MACE-MPA-0 (machine-learned potential) gives intermetallic TaNb11 (space group Immm) a frequency of the lowest Γ-point optical mode (negative values denote imaginary frequencies) of 80.88 cm⁻¹.
PET-MAD-S 1.6 (machine-learned potential) predicts that the niobium vanadium germanide NbV2Ge (space group Ama2) has a frequency of the lowest Γ-point optical mode (negative values denote imaginary frequencies) of 115.2 cm⁻¹.